First-principles data

[GFN1-xTB (tight binding)] ordered Sn₀.₁Ge₀.₇Si₀.₂ [No. 8], B incorporated on the Ge sublattice (B_Ge) (site 4 of 7), 1 in 21: density of states within about 0.4 eV of the Fermi energy = 0.136 states/eV per atom
[LDA] Fe [No. 166], under +4.5% of biaxial strain in the (111) plane: density of states within about 0.4 eV of the Fermi energy = 0.965 states/eV per atom, spin polarisation in the vicinity of the Fermi level = 24.72 %, largest atomic spin magnetic moment = 2.247 μB; vs expt.: unstrained Fe (fcc, Fm-3m): ordered moment = 0.7 μB (for Fe, metastable fcc phase)